DFT results

According to r2SCAN, PbAgAsO4 in #2 has an energy above hull of 0.0 meV/atom, a cohesive energy of 4.04 eV/atom, a density of 7.00 g/cm³ and a formation energy with spin-orbit coupling of -1.146 eV/atom.
According to HSE06, NbFrS4 in #15 has a calculated band gap of 1.7 eV.
At the r2SCAN level, Hf2CBi in #194 shows an absorption of a small sphere in water (400 to 700 nm) of 19 μm²/μm³ and an absorption of a small sphere in water (700 to 1350 nm) of 5.2 μm²/μm³.
At the r2SCAN+U shifted to the HSE06 gap level, Mn2CuRb3Cl9 in #12 shows a calculated onset above band gap of 0.00 eV, an onset of direct absorption at 10 per μm of 2.06 eV and an efficiency of an ideal solar cell 0.5 μm thick by direct absorption of 31.3 %.
According to r2SCAN, LaHfSn in P4/nmm has a plasma frequency of 2.35 eV, a rms Fermi velocity of 3.35 ×10⁵ m/s, a resistivity times mean free path of 32.7 ×10⁻¹⁶ Ω m², a lowest plasma frequency of 0.87 eV, a highest plasma frequency of 2.81 eV and a resistivity times mean free path along best axis of 23.3 ×10⁻¹⁶ Ω m².
According to r2SCAN, BeNi in #221 has a formation energy of -0.5 eV per atom.
According to r2SCAN, LiCd4Ge5O15H in #2 has an elastic constant (C44) of 47.3 GPa, an elastic constant (C55) of 30.3 GPa, an elastic constant (C66) of 25.0 GPa, an elastic constant (C14) of 4.4 GPa, an elastic constant (C15) of 1.5 GPa and an elastic constant (C16) of 7.3 GPa.
According to r2SCAN, IrRhYB2 in #119 has a states at Fermi level with spin-orbit coupling of 0.25 per eV per atom and a cohesive energy with spin-orbit coupling of 6.39 eV/atom.
According to r2SCAN+U+rVV10, Mn2PbI8 in #12 has an electrons per atom (filled shells, Pb 6s) of 2.0, a band centre from the valence band top (filled shells, Pb 6s) of -6.94 eV, an electrons per atom (filled shells, Pb 6p) of 1.6, an electrons per atom (filled shells, Mn 3d) of 5.3, a band centre from the valence band top (filled shells, Mn 3d) of -3.86 eV and an electrons per atom (filled shells, I 5p) of 5.3.
According to r2SCAN, Ir2VNbGe2 in #6 has a shear modulus of 78.2 GPa, a Young's modulus of 208 GPa, a Poisson ratio of 0.33, a density of 10.9 g/cm³, a hydrostatic bulk modulus of 204 GPa and a universal anisotropy index of 0.30.
At the r2SCAN level, Rh6Ta2B in #225 shows an electrons per atom (filled shells, Ta 5d) of 3.6, a band centre from the Fermi level (filled shells, Ta 5d) of -3.59 eV, an electrons per atom (filled shells, Rh 4d) of 8.2, a band centre from the Fermi level (filled shells, Rh 4d) of -3.42 eV, an electrons per atom (filled shells, B 2p) of 2.4 and a band centre from the Fermi level (filled shells, B 2p) of -5.60 eV.
At the r2SCAN level, Fe2PdPt3 in Fddd shows a bulk modulus of 219 GPa.
At the r2SCAN+rVV10 level, LaSbS3 in P21/c shows a quadrupole coupling size (Sb) of 350 MHz and a highest NQR line (Sb) of 104 MHz.
According to r2SCAN, Zn4SeS3 in P-43m has an electron effective mass of 0.19 electron masses.
At the r2SCAN level, Al3ZnFe2 in #123 shows a nearest neighbours (Fe–Al) of 2.44 Å and a nearest neighbours (Zn–Al) of 2.68 Å.
According to r2SCAN, IrNi2ScB in #123 has a states at Fermi level with spin-orbit coupling of 0.35 per eV per atom and a cohesive energy with spin-orbit coupling of 5.70 eV/atom.
According to r2SCAN+rVV10, ScGdSb in #129 has a volume of 26 Å³ per atom.
At the r2SCAN+rVV10 level, PtSeS in R-3m shows an electrons per atom (filled shells, Pt 5d) of 8.3, a band centre from the valence band top (filled shells, Pt 5d) of -4.14 eV, an electrons per atom (filled shells, Se 4p) of 4.3, a band centre from the valence band top (filled shells, Se 4p) of -3.61 eV, an electrons per atom (filled shells, S 3p) of 4.4 and a band centre from the valence band top (filled shells, S 3p) of -3.41 eV.
According to r2SCAN, RhGdSi3 in #107 has a log moment slope with log volume of 0.00 and a hydrostatic bulk modulus of 128 GPa.
At the r2SCAN level, AuTi4C2P in #187 shows a bulk modulus of 180 GPa.
At the r2SCAN level, Al4Pd4Mg5 in #87 shows a field gradient Vzz (Pd) of 1.49 ×10²¹ V/m², a field gradient's asymmetry (Pd) of 0.27, a quadrupole coupling size (Pd) of 23.8 MHz, a highest NQR line (Pd) of 7.05 MHz, a field gradient Vzz (Al) of 2.61 ×10²¹ V/m² and a field gradient's asymmetry (Al) of 0.52.
At the r2SCAN+U level, VNiMg30O32 in #123 shows an electron density of states mass of 14 m_e, an effective density of conduction states at 300 K of 1.4e+21 per cm³, a distance to the next conduction band of its spin of 0.00 eV, a distance to the conduction bottom of the other spin of 0.80 eV, a hole density of states mass of 28 m_e and an effective density of valence states at 300 K of 3.7e+21 per cm³.
According to r2SCAN+rVV10 shifted to the HSE06 gap, C2H12O4S in #14 has a refractive index at long wavelengths of 1.55, an electronic permittivity of 2.40, a refractive index at 589 nm of 1.56, a birefringence at long wavelengths of 0.067, a birefringence at 589 nm of 0.070 and a Abbe number of 59.
According to r2SCAN, Zr3Zn2Al3 in Cmcm has a permittivity at 633 nm (ε1) of 0.01 and a permittivity at 633 nm (ε2) of 17.